Simulation summary

triclinic Cd₂Be₃Se₄S (space group P1) was studied in HSE06, where its calculated band gap E_g equals 3.25 eV.
Within r²SCAN, a (1 0 0) slab of monoclinic La₂PdGe (space group P2₁/m) is found to have a surface formation energy of 0.67 J/m2.
Within r²SCAN, tetragonal Pr₈RhV₄O₂₀(AsO₄)₃ (space group I4̄2m) (remark: 4f moments left out) is found to have a magnetic moment per atom of 0.00 μB/atom.
Within r²SCAN, orthorhombic La₂WO₆ (space group Fddd) is found to have a magnetic moment per atom of 0.00 μB/atom.
triclinic Li₁₈Cd₁₁Sn₁₀S₃₈ (space group P1) was studied in HSE06, where its calculated E_g^dir equals 2.80 eV and its calculated band gap with SOC equals 2.73 eV.
Within r²SCAN, cubic Sc₄NiPd₃ (space group Im3̄m) is found to have a D_calc of 6.67 g cm⁻³, a decomposition energy ΔE_d (compound minus competing phases) of 14 meV atom⁻¹, an E_coh per atom of 4.92 eV/atom and an electronic DOS g(E_F) of 0.61 per eV per atom.
FrScTe2 (space group C2/c) was studied in r²SCAN, where its magnetic moment per atom equals 0.00 μB/atom.
Within r²SCAN, monoclinic SnGeI₄ (space group P2/m) is found to have a bulk modulus B of 10 GPa.
monoclinic NaGeSiN₃ (space group Cc) was studied in G0W0 from r²SCAN, where its calculated E_g (G0W0) equals 5.52 eV.
Within r²SCAN, a (1 0 0) slab of orthorhombic Sm₃BCN₄ (space group Imm2) is found to have a surface formation energy of 1.62 J/m2.
Within r²SCAN+rVV10, a (0001) slab of trigonal Mg₆Zn₄In₃Te₁₄ (space group P3̄m1) is found to have an electron work function of 6.17 eV.
Within r²SCAN+U+rVV10, triclinic Li₂Mo₂O₇ (space group P1̄) is found to have a magnetic moment per atom of 0.00 μB/atom.
Within r²SCAN, a (101̄4) slab of rhombohedral In₂Cr₃O₁₂ (space group R3̄) (non-spin-polarized) is found to have a surface formation energy of 0.49 J/m2.
monoclinic AgVF₆ (space group P2₁/m) (non-spin-polarized) was studied in r²SCAN, where its average volume per atom equals 14.4 A^3/atom.
Within r²SCANh, trigonal CaBe₂As₂ (space group P3̄m1) is found to have a calculated E_g^dir of 2.25 eV, a calculated band gap with SOC of 1.30 eV and a D_calc of 3.92 g cm⁻³.
K3Mg2F7 (space group I4/mmm) was studied in r²SCAN+rVV10, where its bulk modulus B equals 65 GPa.
Within r²SCAN+rVV10, rhombohedral CsRbAg (space group R3m) (remark: the magnetic order is undecided) is found to have a magnetic moment per atom of 0.15 μB/atom.
Within r²SCAN, Fe2Pd3 (space group R-3m) is found to have an enthalpy of formation of -0.08 eV/atom.
triclinic AgGaSi₃H₂Br₂Cl (space group P1̄) was studied in HSE06 with spin-orbit coupling where it matters, at 300 K, where its m*_DOS,h (HSE06) equals 1.16 m_0.
Within r²SCAN, orthorhombic Mo₃Ga₂B₄ (space group Immm) is found to have a bulk modulus B of 248 GPa.
trigonal Co₅Si (space group P3̄m1) was studied in r²SCAN, where its magnetic moment per atom equals 1.43 μB/atom.
Within r²SCAN, a (0 1 0) slab of B-phase VO₂ is found to have a surface formation energy of 0.83 J/m2.
Within r²SCAN, the (331) surface of CsVN2 (space group Fd-3m) (remark: may be polar) is found to have a surface formation energy of 1.29 J/m2.
Ba4Fe6O12Se (space group I-43m) was studied in r²SCAN+U+rVV10, where its D_calc equals 4.02 g cm⁻³ and its decomposition energy ΔE_d (compound minus competing phases) equals 58 meV atom⁻¹.
trigonal AgVTeO₆ (space group P3̄1c) was studied in r²SCAN, where its magnetic moment per atom equals 0.00 μB/atom.
Within r²SCAN, the (210) surface of RhSbSe (space group P213) is found to have a surface formation energy of 1.24 J/m2.
Within HSEsol, monoclinic Pb₂Lu₁₇Ta₅O₄₂ (space group C2) is found to have a calculated band gap with SOC of 2.99 eV, a D_calc of 9.92 g cm⁻³ and a decomposition energy ΔE_d (compound minus competing phases) of 25 meV atom⁻¹.
Within r²SCAN, tetragonal Ba₂LaAc₂AsS₄ (space group I4/mmm) is found to have a modulus of rigidity of 34 GPa and a Young's modulus of 86 GPa.
chalcopyrite CuBTe₂ was studied in HSE06, where its calculated band gap E_g equals 1.79 eV.
NaTmZrSe4 (space group P2/c) was studied in HSE06 (remark: 4f levels left out), where its calculated E_g^dir equals 1.75 eV.
β-Cd₃TeO₆ was studied in an optimally tuned hybrid (PBE-based), where its tuned amount of Fock exchange in the short range equals 23.4 % and its spread of the Wannier function used for tuning equals 0.99 Å².
tetragonal MgHgTe₂ (space group I4̄2d) was studied in r²SCAN+rVV10, where its calculated band gap E_g equals 1.26 eV.